monoclinic LiBa₂AlS₄ (P2₁/m)
functional: r2SCAN+rVV10
isochoric specific heat at 298 K: 0.410 J/(g K)

gamma-Bi₂MoO₆, hole-type charge carriers
functional: r2SCAN+SOC
Seebeck coefficient at 900 K (doping 1e+18 per cm³): 774 μV/K
Seebeck coefficient at 900 K (doping 1e+19 per cm³): 576 μV/K
Seebeck coefficient at 900 K (doping 1e+20 per cm³): 378 μV/K
Seebeck coefficient at 900 K (doping 1e+21 per cm³): 187 μV/K